Q: What does HSE06 ΔSCF on r²SCAN+rVV10 geometries give for a surface Zn atom (bonded to 3 O, and to O of the adsorbate; 1.3 Å below the adsorbate-free surface's top heavy atom) beside intact adsorbed H2O on hydroxyl-terminated wurtzite ZnO(0001) with bridging OH at a surface density of 5.6 nm⁻² (coverage 0.92 per nm²) (remark: the slab has an unscreened polarization field; the slab's own field lowers the top's lines by roughly 0.2 eV against the substrate's; its calibration, in a metal, may not carry over; a bond of the surface opens)?
A: The Zn 2p3/2 binding energy (referenced to the vacuum level of the adsorbate-free surface, calibrated to one measured line) is 1024.50 eV.